DFT results

## AgCl₂F₃Ni in C2/c
r2SCAN+U results
conduction-band density-of-states effective mass: 4.8 m₀
NC (300 K): 2.6e+20 cm⁻³
E(next same-spin CB) − E(lowest CB): 0.00 eV
hole eff. mass: 2.2 m₀
valence-band density-of-states effective mass: 2.8 m₀
300 K effective density of valence-band states NV: 1.2e+20 cm⁻³

## H₂K₃NO₃Ti in P1̄
r2SCAN results
conduction-band density-of-states effective mass: 0.56 m₀
NC (300 K): 1.1e+19 cm⁻³
E_CB2 − E_CB1: 0.78 eV
hole eff. mass: 44 m₀
valence-band density-of-states effective mass: 27 m₀
300 K effective density of valence-band states NV: 3.6e+21 cm⁻³

## C₁₂H₂₀Ge₂O₂ in P2₁/c
r2SCAN+rVV10 results
conduction-band density-of-states effective mass: 9.1 m₀
NC (300 K): 6.9e+20 cm⁻³
E_CB2 − E_CB1: 0.00 eV
hole eff. mass: 2.6 m₀
valence-band density-of-states effective mass: 7.4 m₀
300 K effective density of valence-band states NV: 5e+20 cm⁻³

## InP₂RbS₇ in C2
r2SCAN+rVV10 results
conduction-band density-of-states effective mass: 2.9 m₀
NC (300 K): 1.2e+20 cm⁻³
E_CB2 − E_CB1: 0.44 eV
hole eff. mass: 1.7 m₀
valence-band density-of-states effective mass: 2.8 m₀
300 K effective density of valence-band states NV: 1.2e+20 cm⁻³

## Cl₄CsIn₂K in P2/m
r2SCAN+rVV10 results
conduction-band density-of-states effective mass: 0.53 m₀
NC (300 K): 9.7e+18 cm⁻³
E_CB2 − E_CB1: 0.61 eV
hole eff. mass: 2.3 m₀
valence-band density-of-states effective mass: 2.6 m₀
300 K effective density of valence-band states NV: 1.1e+20 cm⁻³

## LiO₆Sr₃Ta in R3̄c
r2SCAN results
conduction-band density-of-states effective mass: 2.5 m₀
NC (300 K): 1e+20 cm⁻³
E_CB2 − E_CB1: 0.34 eV
hole eff. mass: 3.5 m₀
valence-band density-of-states effective mass: 7.4 m₀
300 K effective density of valence-band states NV: 5e+20 cm⁻³

## BaCo₄O₁₂Sr₃ in P1
r2SCAN+U results
conduction-band density-of-states effective mass: 4.8 m₀
NC (300 K): 2.6e+20 cm⁻³
E(next same-spin CB) − E(lowest CB): 0.02 eV
separation between Ec↑ and Ec↓: 0.08 eV
hole eff. mass: 4.6 m₀
valence-band density-of-states effective mass: 3.0 m₀

## KPt3AlO8 in Cm
r2SCAN results
conduction-band density-of-states effective mass: 6.9 m₀
NC (300 K): 4.6e+20 cm⁻³
E_CB2 − E_CB1: 0.18 eV
hole eff. mass: 3.3 m₀
valence-band density-of-states effective mass: 4.4 m₀
300 K effective density of valence-band states NV: 2.3e+20 cm⁻³

## AsCu₂O₇V in Cm
r2SCAN results
conduction-band density-of-states effective mass: 8.4 m₀
NC (300 K): 6.1e+20 cm⁻³
E(next same-spin CB) − E(lowest CB): 0.12 eV
hole eff. mass: 5.0 m₀
valence-band density-of-states effective mass: 8.0 m₀
300 K effective density of valence-band states NV: 5.6e+20 cm⁻³

## CeF₂O in P4/mmm
r2SCAN results
conduction-band density-of-states effective mass: 32 m₀
NC (300 K): 4.5e+21 cm⁻³
E_CB2 − E_CB1: 0.00 eV
hole eff. mass: 1.3 m₀
valence-band density-of-states effective mass: 4.1 m₀
300 K effective density of valence-band states NV: 2.1e+20 cm⁻³

## GeO₆SbTl in P3̄1c
r2SCAN results
conduction-band density-of-states effective mass: 0.18 m₀
NC (300 K): 1.9e+18 cm⁻³
E_CB2 − E_CB1: 2.53 eV
hole eff. mass: 4.4 m₀
valence-band density-of-states effective mass: 14 m₀
300 K effective density of valence-band states NV: 1.3e+21 cm⁻³

## AgBi₂InS₅ in Cmc2₁
r2SCAN results
conduction-band density-of-states effective mass: 1.1 m₀
NC (300 K): 3.1e+19 cm⁻³
E_CB2 − E_CB1: 0.00 eV
hole eff. mass: 1.2 m₀
valence-band density-of-states effective mass: 1.6 m₀
300 K effective density of valence-band states NV: 5.1e+19 cm⁻³

## AgHf₂Na₃Se₆ in C2/m
r2SCAN results
conduction-band density-of-states effective mass: 1.0 m₀
NC (300 K): 2.5e+19 cm⁻³
E_CB2 − E_CB1: 0.18 eV
hole eff. mass: 0.64 m₀
valence-band density-of-states effective mass: 0.70 m₀
300 K effective density of valence-band states NV: 1.5e+19 cm⁻³

## BaNbO₆Rh in C2
r2SCAN results
conduction-band density-of-states effective mass: 12 m₀
NC (300 K): 1.1e+21 cm⁻³
E(next same-spin CB) − E(lowest CB): 0.02 eV
hole eff. mass: 17 m₀
valence-band density-of-states effective mass: 11 m₀
300 K effective density of valence-band states NV: 8.8e+20 cm⁻³

## F₇Ni₂Rb₂Tl in I4/mmm
r2SCAN+U results
conduction-band density-of-states effective mass: 5.7 m₀
NC (300 K): 3.4e+20 cm⁻³
E(next same-spin CB) − E(lowest CB): 0.00 eV
hole eff. mass: 2.0 m₀
valence-band density-of-states effective mass: 4.8 m₀
300 K effective density of valence-band states NV: 2.6e+20 cm⁻³

## MnV3O9 in C2/c
r2SCAN+U results
conduction-band density-of-states effective mass: 10 m₀
NC (300 K): 8.1e+20 cm⁻³
E(next same-spin CB) − E(lowest CB): 0.00 eV
hole eff. mass: 3.4 m₀
valence-band density-of-states effective mass: 4.4 m₀
300 K effective density of valence-band states NV: 2.3e+20 cm⁻³

## LiAu3ZrTe4 in P-43m
r2SCAN+rVV10 results
conduction-band density-of-states effective mass: 0.19 m₀
NC (300 K): 2e+18 cm⁻³
E_CB2 − E_CB1: 0.57 eV
hole eff. mass: 0.68 m₀
valence-band density-of-states effective mass: 2.1 m₀
300 K effective density of valence-band states NV: 7.7e+19 cm⁻³

## Cl₈Ga₂Ni in C2/c
r2SCAN+U+rVV10 results
conduction-band density-of-states effective mass: 18 m₀
NC (300 K): 1.9e+21 cm⁻³
E(next same-spin CB) − E(lowest CB): 0.00 eV
hole eff. mass: 9.6 m₀
valence-band density-of-states effective mass: 7.8 m₀
300 K effective density of valence-band states NV: 5.4e+20 cm⁻³

## FeHO₇P₂ in P2₁/c
r2SCAN+U results
conduction-band density-of-states effective mass: 40 m₀
NC (300 K): 6.3e+21 cm⁻³
E(next same-spin CB) − E(lowest CB): 0.00 eV
hole eff. mass: 5.6 m₀
valence-band density-of-states effective mass: 5.7 m₀
300 K effective density of valence-band states NV: 3.4e+20 cm⁻³

## Rb₂Sn₂SrTe₄ in C2/m
r2SCAN+rVV10 results
conduction-band density-of-states effective mass: 0.47 m₀
NC (300 K): 8e+18 cm⁻³
E_CB2 − E_CB1: 0.71 eV
hole eff. mass: 0.58 m₀
valence-band density-of-states effective mass: 2.3 m₀
300 K effective density of valence-band states NV: 8.7e+19 cm⁻³

## Ca₃Li₄Mn₂N₆ in C2/m
r2SCAN results
conduction-band density-of-states effective mass: 2.7 m₀
NC (300 K): 1.1e+20 cm⁻³
E(next same-spin CB) − E(lowest CB): 0.31 eV
hole eff. mass: 5.2 m₀
valence-band density-of-states effective mass: 8.9 m₀
300 K effective density of valence-band states NV: 6.7e+20 cm⁻³

## AgCl₆KTl in C2
r2SCAN+rVV10 results
conduction-band density-of-states effective mass: 7.8 m₀
NC (300 K): 5.4e+20 cm⁻³
E(next same-spin CB) − E(lowest CB): 1.25 eV
hole eff. mass: 12 m₀
valence-band density-of-states effective mass: 10 m₀
300 K effective density of valence-band states NV: 8.4e+20 cm⁻³

## Mo₂NiO₈Tl in P3̄m1
r2SCAN+U results
conduction-band density-of-states effective mass: 6.2 m₀
NC (300 K): 3.9e+20 cm⁻³
E(next same-spin CB) − E(lowest CB): 2.93 eV
hole eff. mass: 2.9 m₀
valence-band density-of-states effective mass: 2.5 m₀
300 K effective density of valence-band states NV: 1e+20 cm⁻³

## C₁₂H₈FN₃ in P1̄
r2SCAN+rVV10 results
conduction-band density-of-states effective mass: 3.6 m₀
NC (300 K): 1.7e+20 cm⁻³
E_CB2 − E_CB1: 0.15 eV
hole eff. mass: 13 m₀
valence-band density-of-states effective mass: 10 m₀
300 K effective density of valence-band states NV: 8.4e+20 cm⁻³

## C₁₂H₂₀OS₄ in P1̄
r2SCAN+rVV10 results
conduction-band density-of-states effective mass: 5.5 m₀
NC (300 K): 3.2e+20 cm⁻³
E_CB2 − E_CB1: 0.06 eV
hole eff. mass: 12 m₀
valence-band density-of-states effective mass: 11 m₀
300 K effective density of valence-band states NV: 9e+20 cm⁻³

## CoUI6 in P-1
r2SCAN+U+rVV10 results
conduction-band density-of-states effective mass: 6.5 m₀
NC (300 K): 4.1e+20 cm⁻³
E(next same-spin CB) − E(lowest CB): 0.06 eV
hole eff. mass: 23 m₀
valence-band density-of-states effective mass: 13 m₀
300 K effective density of valence-band states NV: 1.2e+21 cm⁻³

## K2PrNpO6 in Fm-3m
r2SCAN results
conduction-band density-of-states effective mass: 49 m₀
NC (300 K): 8.7e+21 cm⁻³
E_CB2 − E_CB1: 0.81 eV
hole eff. mass: 2.1 m₀
valence-band density-of-states effective mass: 25 m₀
300 K effective density of valence-band states NV: 3.2e+21 cm⁻³

## RbMnIO6 in P312
r2SCAN results
conduction-band density-of-states effective mass: 3.4 m₀
NC (300 K): 1.6e+20 cm⁻³
E(next same-spin CB) − E(lowest CB): 0.37 eV
valence-band density-of-states effective mass: 24 m₀
300 K effective density of valence-band states NV: 2.9e+21 cm⁻³
splitting between the top valence band and the next same-spin band: 0.19 eV

## CsP₂S₆ScSe in C2
r2SCAN+rVV10 results
conduction-band density-of-states effective mass: 1.5 m₀
NC (300 K): 4.8e+19 cm⁻³
E_CB2 − E_CB1: 0.40 eV
hole eff. mass: 2.1 m₀
valence-band density-of-states effective mass: 3.0 m₀
300 K effective density of valence-band states NV: 1.3e+20 cm⁻³

## Br₆MgPmRb in P3̄1c
r2SCAN+rVV10 results
conduction-band density-of-states effective mass: 2.3 m₀
NC (300 K): 9e+19 cm⁻³
E_CB2 − E_CB1: 0.00 eV
hole eff. mass: 5.9 m₀
valence-band density-of-states effective mass: 12 m₀
300 K effective density of valence-band states NV: 1e+21 cm⁻³

## Cl₆CuNaZr in P3̄1c
r2SCAN+rVV10 results
conduction-band density-of-states effective mass: 17 m₀
NC (300 K): 1.7e+21 cm⁻³
E_CB2 − E_CB1: 0.00 eV
valence-band density-of-states effective mass: 39 m₀
300 K effective density of valence-band states NV: 6e+21 cm⁻³
energy spacing of the two uppermost valence bands: 0.00 eV

## O₁₂WY₆ in R3̄
r2SCAN results
conduction-band density-of-states effective mass: 13 m₀
NC (300 K): 1.2e+21 cm⁻³
E_CB2 − E_CB1: 0.05 eV
hole eff. mass: 3.8 m₀
valence-band density-of-states effective mass: 12 m₀
300 K effective density of valence-band states NV: 1e+21 cm⁻³